First-principles data

- TiS5 (Cmcm): r2SCAN+rVV10 ε″ (interband, 3 eV) 8.3, ε″ (interband, 5 eV) 9.1
- Pd8Bi4S (Pmm2): r2SCAN ε″ (interband, 0.5 eV) 96, ε″ (interband, 0.75 eV) 65, ε″ (interband, 1 eV) 48, ε″ (interband, 1.25 eV) 36, ε″ (interband, 1.5 eV) 27, ε″ (interband, 2 eV) 21